Computed values

Mn diffusion along the Σ9 (111)/(-1-15)[1-10] asymmetric tilt grain boundary in fcc Cu | DFT (PBEsol) (remark: the same calculation in r2SCAN missed its lab check; metastable, as the host can rebuild around the defect; may depend on the cell's width) | migration energy of the Mn interstitial or interstitialcy along [11̄0] 0.90 eV | migration energy of the Mn interstitial or interstitialcy along [112̄] 2.04 eV